Computed values

ε-bismuth(III) oxide (Pccn), -1% (100) biaxial strain by DFT (PBEsol) → d_max from Bi to its first coordination shell 2.496 Å, relative change in the (100) interplanar spacing 1.131 %